Simulation summary

At the r²SCAN level, SrBeB2C [Pnma] shows a magnetic moment of 0.00 μB per atom.

According to HSEsol, Sr2SiSe4 [#62] has a magnetic moment of 0.00 μB per atom.